{"formula": "CsInO", "sg": "#152", "xc": "r2SCAN+rVV10", "net moment [μB per atom]": 0.00}
{"formula": "columbite-type NiNb2O6", "xc": "HSE06, on the structure from r2SCAN+U", "electronic permittivity": 4.97}
{"formula": "beta-MgPd3", "sg": "#221", "xc": "r2SCAN", "density [g/cm³]": 9.39, "energy above competing phases [meV/atom]": 8, "cohesive energy [eV/atom]": 3.96, "states at Fermi level [per eV per atom]": 0.92}
{"formula": "Tl2PdAs4Se8", "sg": "Cm", "xc": "r2SCAN+rVV10", "bulk modulus [GPa]": 24}